Formula; Theory; Remark; Calculated pressure [GPa]
amorphous Si0.63C0.192N0.178:H (27 at.% H, ρ = 2.032 g/cm³); r2SCAN+rVV10; a learned potential made the glass; -1.2
amorphous Si0.722N0.278:H (10 at.% H, ρ = 2.596 g/cm³); r2SCAN+rVV10; a learned potential made the glass; 2.9
amorphous SiN0.429 (ρ = 2.320 g/cm³); r2SCAN+rVV10; a learned potential made the glass; -4.5
amorphous C:H (39 at.% H, ρ = 1.654 g/cm³); r2SCAN+rVV10; a learned potential made the glass; 2.6
amorphous SiC9.444N0.667 (ρ = 3.176 g/cm³); r2SCAN+rVV10; "a learned potential made the glass; the glass is under strong stress"; 12.2
amorphous B0.611C0.084N0.305:H (5 at.% H, ρ = 2.771 g/cm³); r2SCAN+rVV10; a learned potential made the glass; 6.7
amorphous C80H20 at 2.796 g/cm³; r2SCAN+rVV10; "a learned potential made the glass; the glass is under strong stress"; 16.6
amorphous C:H (30 at.% H, ρ = 2.146 g/cm³); r2SCAN+rVV10; a learned potential made the glass; 8.2
amorphous silicon (ρ = 2.285 g/cm³); r2SCAN+rVV10; a learned potential made the glass; -0.1
amorphous silicon-carbon-oxygen-hydrogen (11 at.% Si, 59 at.% C, 10 at.% O and 20 at.% H, ρ = 2.711 g/cm³); r2SCAN+rVV10; "a learned potential made the glass; the glass is under strong stress"; 12.3
amorphous B45N45C10 at 1.925 g/cm³; r2SCAN+rVV10; a learned potential made the glass; -1.5
amorphous Si58H42 at 2.048 g/cm³; r2SCAN+rVV10; a learned potential made the glass; 5.5
amorphous SiC1.174 (ρ = 2.598 g/cm³); r2SCAN+rVV10; "a learned potential made the glass; the glass is under strong stress"; -11.5
amorphous SiN0.075 (ρ = 2.264 g/cm³); r2SCAN+rVV10; a learned potential made the glass; -1.7
amorphous silicon-carbon-nitrogen-oxygen (24 at.% Si, 52 at.% C, 14 at.% N and 10 at.% O, ρ = 2.413 g/cm³); r2SCAN+rVV10; a learned potential made the glass; -2.4
amorphous B0.565C0.435:H (15 at.% H, ρ = 2.484 g/cm³); r2SCAN+rVV10; "a learned potential made the glass; the glass is under strong stress"; 10.8
amorphous SiN0.333 (ρ = 2.549 g/cm³); r2SCAN+rVV10; a learned potential made the glass; 1.0
amorphous B0.116C0.884:H (14 at.% H, ρ = 1.926 g/cm³); r2SCAN+rVV10; a learned potential made the glass; 0.4
amorphous SiC0.562 (ρ = 2.618 g/cm³); r2SCAN+rVV10; a learned potential made the glass; -5.2
amorphous Si0.091B0.909:H (34 at.% H, ρ = 1.976 g/cm³); r2SCAN+rVV10; a learned potential made the glass; 7.8
amorphous B0.189C0.632N0.179:H (5 at.% H, ρ = 2.467 g/cm³); r2SCAN+rVV10; a learned potential made the glass; 2.4
amorphous B0.857C0.143:H (9 at.% H, ρ = 2.095 g/cm³); r2SCAN+rVV10; a learned potential made the glass; -4.2
amorphous Si0.317C0.683:H (18 at.% H, ρ = 2.434 g/cm³); r2SCAN+rVV10; a learned potential made the glass; 1.3
amorphous C:H (40 at.% H, ρ = 2.467 g/cm³); r2SCAN+rVV10; "a learned potential made the glass; the glass is under strong stress"; 26.7
amorphous B:H (20 at.% H, ρ = 1.748 g/cm³); r2SCAN+rVV10; "a learned potential made the glass; the alloy has partly unmixed"; -1.8
amorphous Si0.349B0.07C0.581:H (14 at.% H, ρ = 2.181 g/cm³); r2SCAN+rVV10; a learned potential made the glass; -4.6
amorphous C86H14 at 2.292 g/cm³; r2SCAN+rVV10; a learned potential made the glass; 3.7
amorphous Si0.798N0.202:H (16 at.% H, ρ = 2.361 g/cm³); r2SCAN+rVV10; a learned potential made the glass; 1.5
amorphous Si0.814N0.186:H (30 at.% H, ρ = 2.088 g/cm³); r2SCAN+rVV10; a learned potential made the glass; 1.1
amorphous SiC5.667 (ρ = 2.106 g/cm³); r2SCAN+rVV10; a learned potential made the glass; -3.8
amorphous silicon-boron-oxygen (17 at.% Si, 74 at.% B and 9 at.% O, ρ = 2.063 g/cm³); r2SCAN+rVV10; a learned potential made the glass; -4.8
amorphous Si93H7 at 2.303 g/cm³; r2SCAN+rVV10; a learned potential made the glass; 1.5